Simulation summary

We ran PET-OMAD-S (machine-learned potential) on Ga2NAs (space group P3m1, No. 156) (under biaxial strain of -0.5% in the (10-10) plane) and found that its volume is 17 Å³ per atom.